Calculated properties

InGaSe2 (space group Pmma), Cd substituting for In, 1 in 8
functional: r2SCAN+D3(BJ)
remark: doubtful: the moment doesn't fit the electron count, so bands are partly filled on this k-mesh
net magnetic moment of the simulation cell (spin only): 0.778 μ_B
maximum site-projected spin moment: 0.064 μ_B

Pb2CdS3 (space group Imm2)
functional: DFT (PBEsol)
lowest zone-center optical phonon frequency (negative if imaginary): 37.19 cm^-1

Zr-Rh-Pd-Au compound ZrRhPdAu (space group No. 47), neutral palladium vacancy (VPd), 32-atom supercell, referenced to the pure elements
functional: DFT (PBEsol)
formation energy E_f: 2.26 eV

Co4Ni (space group I4/m), (110) surface, 11.6 Å film
functional: PET-OMat-S (machine-learned potential)
surface energy: 2.71 J/m²

Ru-Co-Ni-Al compound RuCoNiAl (space group No. 119), neutral cobalt vacancy (VCo), 32-atom supercell, referenced to the pure elements
functional: DFT (PBEsol)
formation energy E_f: 1.14 eV

Sr2CoTcO6 (space group I4/m), (100) surface, 8.2 Å film
functional: hybrid DFT (HSE06)
remark: not the ground state
maximum site-projected spin moment: 2.895 μ_B

BiSb5Se6Te3 (space group No. 8), two-dimensional crystal, 1-layer slab
functional: r2SCAN+D3(BJ)
calculated E_gap: 1.03 eV

barium iridium oxide Ba2IrO6 (space group No. 225), (110) surface plane, 5.7 Å thick film
functional: v2-sregTM
work function φ: 5.17 eV

La-Ag-Zn compound LaAg2Zn (space group No. 166)
functional: DFT (r2SCAN)
calculated E_gap: 0.00 eV

Ni-Cu-In compound Ni4CuIn (space group No. 216), neutral interstitial hydrogen atom (H(i)), 24-atom supercell, referenced to the pure elements
functional: hybrid DFT (HSE06)
remark: not the ground state; doubtful: it includes the strain energy of another functional's geometry
formation energy E_f: 0.08 eV

Mg-Zn-In compound Mg5Zn2In (space group No. 69), gold at the indium position (AuIn), site fraction 1/4
functional: hybrid DFT (HSE06)
density of states N(E) averaged over approximately E_F ± 0.4 eV: 0.311 states/eV per atom

Ba-Rh-In compound BaRh2In (space group No. 166), (11-20) surface plane, 6.9 Å thick film
functional: SevenNet-0 (machine-learned potential)
surface energy: 0.88 J/m²

lanthanum iron palladium oxide La2FePdO6 (space group No. 148), (11-20) surface plane, 11.3 Å thick film
functional: HISS
remark: not the ground state
magnetization M: 0.40 μB/atom

vanadium gallium carbide V2GaC (space group No. 194), (10-10) surface plane, 5.0 Å thick film
functional: PET-OMat-S (machine-learned potential)
surface energy: 2.57 J/m²

Nb-Co-Zn compound Nb2Co3Zn2 (space group No. 166), (11-20) surface plane, 10.5 Å thick film
functional: DFT (r2SCAN)
surface energy: 2.12 J/m²

SnPb4S4Se (space group No. 12), neutral interstitial hydrogen atom (H(i)), periodic cell with 30 atoms
functional: DFT (r2SCAN)
largest displacement magnitude among host-lattice atoms: 0.404 angstrom

Cr-Ga compound Cr4Ga (space group No. 87)
functional: DFT (r2SCAN)
remark: doubtful: a missing or small moment may come from starting with too little spin, or none
E_form: 0.19 eV per atom

Ta-W-Mo compound Ta3WMo (space group No. 12), (100) surface plane, 13.1 Å thick film
functional: BEEF-vdW
calculated E_gap: 0.00 eV

Ta-Ru compound Ta5Ru (space group No. 123)
functional: DFT (r2SCAN)
lattice parameter along the a axis: 3.222 angstrom
unit-cell edge length c: 9.923 angstrom

calcium copper nickel silicide Ca2CuNiSi4 (space group No. 44)
functional: HISS
density of states N(E) averaged over approximately E_F ± 0.4 eV: 0.209 states/eV per atom
mixing energy relative to CaNiSi2 and CaCuSi2 in the P63/mmc structure: -16.35 meV atom⁻¹

strontium arsenide Sr2As (space group No. 139), (100) surface plane, 4.8 Å thick film
functional: optB88-vdW
work function φ: 2.14 eV

TiTa2Mo6 (space group P-31m)
functional: PET-MAD-S 1.6 (machine-learned potential)
G_Hill: 84.35 GPa
Young's modulus (Voigt–Reuss–Hill average): 219.3 GPa
C11: 288.3 GPa
C12: 117.3 GPa
C13: 138.4 GPa
C33: 281.0 GPa

Cu-In compound Cu3In (space group No. 194)
functional: DFT (LDA)
density of states N(E) averaged over approximately E_F ± 0.4 eV: 0.323 states/eV per atom

Au-Ag-Zn compound Au2AgZn4 (space group No. 166), (10-11) surface plane, 11.1 Å thick film
functional: HSEsol
calculated E_gap: 0.00 eV